DFT results

TeO₂F₂ in Pmm2, same cell size and shape as WO₂F₂
functional: HSE
calculated band gap: 1.05 eV

InGa₃NP₂As in Pmm2, +1.5% equibiaxial strain in (001)
functional: GW (G0W0 from r²SCAN)
calculated band gap: 0.70 eV

GaAlBAs₃ in P3m1, at 2.5 GPa
functional: r²SCAN
calculated band gap: 0.61 eV

RuAsP in Pmn2₁, +3% equibiaxial strain in (001)
functional: revPBE0
calculated band gap: 1.50 eV
measured: unstrained RuAsP (phase not stated): optical gap = 0.8 eV (298 K, approximate, sintered powder, diffuse reflectance)